First-principles data

| Formula | Case | Method | Remark | Result |
|---|---|---|---|---|
| CdCN2(01-12) [R-3m] covered by Nb4AlC3(0001) [P6_3/mmc] | - | r2SCAN+rVV10 with HSE06 band edges | this method failed a lab check: a barrier's change between two metals on one substrate | Schottky barrier to the conduction band 1.54 eV; Schottky barrier to the valence band 2.06 eV |
| S in place of As at the interface of In0.25Ga0.75As on GaAs(001) | 0.78×10¹⁴ per cm² | r²SCAN | - | segregation energy from bulk GaAs -0.17 eV; segregation energy from bulk In0.25Ga0.75As 0.05 eV |
| SrGe contact on 6H-SiC(000-1) | - | r²SCAN | - | interfacial energy 1.70 J m⁻² |
| Rh(110) [Fm-3m] on a CuAlS2(110) [I-42d] substrate | - | r2SCAN+rVV10 | this method failed a lab check: work of separation | work of separation per unit area 2.49 J m⁻² |
| Y(0001)/ML PbI2 junction | - | r2SCAN+rVV10 | the sheet didn't stay whole | work of adhesion W_adh for rigid separation 3.278 J m⁻²; equilibrium interlayer distance d_eq 2.336 Å; contact work function 3.384 eV; vacuum-level shift ΔE_vac upon sheet adsorption 1.616 eV |
| Au(110)/ML PtS2 junction | - | r2SCAN+rVV10 | - | work of adhesion W_adh for rigid separation 0.882 J m⁻²; equilibrium interlayer distance d_eq 2.338 Å; contact work function 5.076 eV; vacuum-level shift ΔE_vac upon sheet adsorption 0.000 eV |
| film of ThOS(001) [P4/nmm] on Co3O4(100) [Fd-3m] | - | r2SCAN+rVV10 with HSE06 band edges | - | valence band offset of ThOS with respect to Co3O4 0.41 eV; conduction band offset of ThOS with respect to Co3O4 -0.95 eV |
| Ir(111) [Fm-3m] on a Ni(111) [Fm-3m] substrate | - | r2SCAN+rVV10 | - | work of separation per unit area 4.87 J m⁻²; shortest nearest-neighbor distance across the interface 2.37 Å; Φ(Ir) − Φ(Ni) 0.55 eV |
| Ag2O(110) [Pn-3m] on a Nb2O5(001) [C2/c] substrate | - | r2SCAN+rVV10 | - | work of separation per unit area 1.18 J m⁻²; shortest nearest-neighbor distance across the interface 1.93 Å; interface dipole (ID) -1.60 eV |
| Si/amorphous SnxHf1−xO2 (x = 0.6) interface | - | r²SCAN | a learned potential made the glass; this method failed its lab check | density ρ of the insulating film 7.085 g/cm^3; electronic dielectric constant of the gate insulator 3.920 |
| I23 Bi12SiO20(110) on I4/mcm BaTe2(112) | - | r2SCAN+rVV10 with HSE06 band edges | - | valence band offset of Bi12SiO20 with respect to BaTe2 -2.62 eV |
| Ta3N5(001) [Cmcm] on a CaCN2(01-12) [R-3m] substrate | - | r2SCAN+rVV10 | - | work of separation per unit area 1.40 J m⁻²; shortest nearest-neighbor distance across the interface 2.20 Å; interface dipole (ID) 1.02 eV |
| Yb3Ge5 contact on Si(111) | - | r²SCAN | - | interfacial energy 0.12 J m⁻² |
| TiAl(101) coating on YF3(111) | - | r2SCAN+rVV10 with HSE06 band edges | - | Schottky barrier to the conduction band 3.33 eV |
| Fm-3m CoSi2(110) on I-4 Ni3P(110) | - | r2SCAN+rVV10 | - | work of separation per unit area 3.04 J m⁻²; shortest nearest-neighbor distance across the interface 2.16 Å; Φ(CoSi2) − Φ(Ni3P) 0.12 eV |
| bilayer ZnAs2O4 | - | r2SCAN+rVV10 | this method failed a lab check: normal stiffness | normal interface stiffness (K_nn) 85.1 GPa/nm |